Calculated properties

| Formula | Symmetry | Theory | Result | measured |
|---|---|---|---|---|
| hexagonal YNiSn | P$\bar{6}$2m | r²SCAN | ρ$_{calc}$ 7.43 g/cm^3; formation energy with respect to competing phases 25 meV atom⁻¹; cohesive energy per atom 4.69 eV/atom; electronic DOS g(E$_F$) 0.36 per eV per atom | - |
| hexagonal YbBeSi | P6$_3$/mmc | BEEF-vdW | ρ$_{calc}$ 6.56 g/cm^3; electronic DOS g(E$_F$) 0.92 per eV per atom | - |
| Hf2In3CCl2 | P-3m1 | r2SCAN+rVV10 | ρ$_{calc}$ 7.34 g/cm^3; formation energy with respect to competing phases 57 meV atom⁻¹; cohesive energy per atom 4.98 eV/atom; electronic DOS g(E$_F$) 0.27 per eV per atom | - |
| tetragonal RaSr$_2$Ca | P4/mmm | r²SCAN | ρ$_{calc}$ 3.21 g/cm^3; formation energy with respect to competing phases 53 meV atom⁻¹; cohesive energy per atom 1.73 eV/atom; electronic DOS g(E$_F$) 1.10 per eV per atom | - |
| orthorhombic Pb$_2$SiS$_4$ (lead thiosilicate) | Ibam | r²SCAN | ρ$_{calc}$ 4.61 g/cm^3; formation energy with respect to competing phases 100 meV atom⁻¹; cohesive energy per atom 3.81 eV/atom | Pb2SiS4 (monoclinic, P21/c): density = 5.44 g/cm³ (directly measured density) |
| CaCu5-type lanthanum pentanickel | P6/mmm | r²SCAN | ρ$_{calc}$ 8.56 g/cm^3; formation energy with respect to competing phases -42 meV atom⁻¹; cohesive energy per atom 4.77 eV/atom; electronic DOS g(E$_F$) 0.70 per eV per atom | density = 8.3 g/cm³ |
| hexagonal Li$_2$O (lithium oxide) | P6$_3$/mmc | r²SCAN | ρ$_{calc}$ 2.17 g/cm^3; formation energy with respect to competing phases 192 meV atom⁻¹; cohesive energy per atom 3.79 eV/atom | Li2O (Fm-3m): density = 2.013 g/cm³ (given as specific gravity), cohesive energy = 275.99 kcal/mol (single crystal, 0 K) |
| NaBi3O4Br2 | Amm2 | r²SCAN | ρ$_{calc}$ 7.38 g/cm^3; formation energy with respect to competing phases -28 meV atom⁻¹; cohesive energy per atom 3.62 eV/atom | - |
| PbLuCuS3 | Cmcm | r²SCAN | ρ$_{calc}$ 7.15 g/cm^3; formation energy with respect to competing phases -12 meV atom⁻¹; cohesive energy per atom 4.59 eV/atom | PbLuCuS3 (phase not stated): density = 7.124 g/cm³ (orthorhombic, calculated from X-ray cell) |
| tetragonal Ac$_2$ZnO$_4$ | I4/mmm | r²SCAN | ρ$_{calc}$ 9.30 g/cm^3; formation energy with respect to competing phases 22 meV atom⁻¹; cohesive energy per atom 5.86 eV/atom | - |
| orthorhombic Li$_3$FeN$_2$ (lithium iron nitride) | Ibam | r²SCAN | ρ$_{calc}$ 3.16 g/cm^3; formation energy with respect to competing phases -75 meV atom⁻¹; cohesive energy per atom 3.73 eV/atom | - |
| TlNbOI4 | C2 | r2SCAN+rVV10 | ρ$_{calc}$ 6.03 g/cm^3; formation energy with respect to competing phases -8 meV atom⁻¹; cohesive energy per atom 3.62 eV/atom | - |
| RbBaIrH6 | P63mc | r²SCAN | ρ$_{calc}$ 5.38 g/cm^3; cohesive energy per atom 3.27 eV/atom | - |
| hexagonal Sc$_2$WAlC$_2$ | P6$_3$/mmc | r²SCAN | ρ$_{calc}$ 6.32 g/cm^3; cohesive energy per atom 6.34 eV/atom; electronic DOS g(E$_F$) 0.27 per eV per atom | - |
| CaH2 | P63/mmc | HSE06+D3 | ρ$_{calc}$ 1.90 g/cm^3; formation energy with respect to competing phases 277 meV atom⁻¹ | CaH2 (orthorhombic, Pnma): density = 1.9 g/cm³ (calculated from unit cell) |
| cubic AgIr$_2$S$_4$ | Fd$\bar{3}$m | GGA-PBEsol | ρ$_{calc}$ 8.14 g/cm^3; electronic DOS g(E$_F$) 0.68 per eV per atom | - |
| tetragonal LiY$_2$MgRh$_8$ | P$\bar{4}$m2 | r²SCAN | ρ$_{calc}$ 8.60 g/cm^3; formation energy with respect to competing phases 10 meV atom⁻¹; cohesive energy per atom 5.08 eV/atom; electronic DOS g(E$_F$) 0.84 per eV per atom | - |
| rhombohedral NaAsF$_6$ (sodium hexafluoroarsenate) | R$\bar{3}$ | r2SCAN+rVV10 | ρ$_{calc}$ 3.45 g/cm^3; formation energy with respect to competing phases -187 meV atom⁻¹; cohesive energy per atom 3.81 eV/atom | - |
| orthorhombic LiPdSb | Cmcm | r²SCAN | ρ$_{calc}$ 6.77 g/cm^3; formation energy with respect to competing phases 26 meV atom⁻¹; electronic DOS g(E$_F$) 0.11 per eV per atom | - |
| cubic ReTeS | F$\bar{4}$3m | r²SCAN | ρ$_{calc}$ 8.83 g/cm^3; cohesive energy per atom 4.70 eV/atom | - |
| rhombohedral Cs$_3$Sb$_2$I$_9$ (cesium antimony iodide) | R3m | r2SCAN+rVV10 | ρ$_{calc}$ 4.75 g/cm^3; formation energy with respect to competing phases 7 meV atom⁻¹; cohesive energy per atom 2.53 eV/atom | - |
| rhombohedral LiTl$_2$ScCl$_6$ | R$\bar{3}$ | r²SCAN | ρ$_{calc}$ 4.44 g/cm^3; formation energy with respect to competing phases -8 meV atom⁻¹; cohesive energy per atom 3.66 eV/atom | LiTl2ScCl6 (phase not stated): density = 4.43 g/cm³ (single crystal, undoped) |
| NaBaAu4 | F-43m | r²SCAN | ρ$_{calc}$ 11.63 g/cm^3; formation energy with respect to competing phases 93 meV atom⁻¹; cohesive energy per atom 3.31 eV/atom; electronic DOS g(E$_F$) 0.63 per eV per atom | - |
| LiPd | P-6m2 | r²SCAN | ρ$_{calc}$ 6.86 g/cm^3; cohesive energy per atom 3.25 eV/atom; electronic DOS g(E$_F$) 0.27 per eV per atom | - |